DFT results

When ZnAl2Se4 [I-4] (temperature: 300, bands: hse06, carriers: holes, doping: 19) is calculated with AMSET (r2SCAN's bands fitted to HSE06's, with spin-orbit coupling), the 1/τ$_{POP}$ (holes, pure crystal, 300 K) is 64.0 per ps and the AMSET thermopower at room temperature for 10¹⁹ cm⁻³ hole doping is 372 uV/K.
When hexagonal NbHS$_{2}$ [P6$_{3}$/mmc] (temperature: 300, bands: hse06, carriers: holes, doping: 19) is calculated with AMSET (r2SCAN's bands fitted to HSE06's, with spin-orbit coupling), the 1/τ$_{POP}$ (holes, pure crystal, 300 K) is 5.5 per ps and the AMSET thermopower at room temperature for 10¹⁹ cm⁻³ hole doping is 428 uV/K.
We ran AMSET without the carriers' screening of phonons (r2SCAN's bands fitted to HSE06's, with spin-orbit coupling) on orthorhombic ordered Sn$_{0.5}$Ge$_{0.5}$P$_{2}$ [Pnma] (temperature: 300, bands: hse06, carriers: holes, doping: 19) and found that its 1/τ$_{POP}$ (holes, pure crystal, 300 K) is 15.0 per ps and its AMSET thermopower at room temperature for 10¹⁹ cm⁻³ hole doping is 419 uV/K.
When cubic Au$_{2}$S (digold sulfide) [Pn$\bar{3}$m] (temperature: 300, carriers: holes, doping: 19) is calculated with DFT-r2SCAN, the 1/τ$_{POP}$ (holes, pure crystal, 300 K) is 6.0 per ps and the high-frequency dielectric constant ε$_{∞}$ used in the AMSET calculation is 6.9.